{"formula": "Ca4ZrPd5", "sg": "P4/mmm", "xc": "HSE06 hybrid DFT", "remark": "doubtful", "DOS near EF (about ±0.2 eV) [states/eV per atom]": 0.349}
{"formula": "BaAg2InSe4", "sg": "I-42m", "case": "(100) surface, 3.6 Å film", "xc": "HSE06 hybrid DFT", "DOS near EF (about ±0.2 eV) [states/eV per atom]": 1.037}